NH₃* on Co/Si-terminated CoSi₂(110), lateral cell area: 1.21 nm² by optB88-vdW//rev-vdW-DF2 (remark: not checked against measurements; at best metastable in rev-vdW-DF2; a forced packing, past saturation; the program warned about an electronic state) -> ΔE_ads per adsorbate (mean, 7.4 nm^-2, negative = exothermic) -0.19 eV
breakup of surface-bound CH₃NCH₂ into surface-bound CH₃NCH and H fragments on (021)-oriented, Si-terminated C49 TiSi₂ (crystal axes chosen so that a < c < b) by optB88-vdW//rev-vdW-DF2 (remark: the same calculation in rev-vdW-DF2 missed its lab check) -> activation energy (E_a) relative to the adsorbed reactant state 0.66 eV, energy of the activated complex relative to the reactant in the gas phase -1.01 eV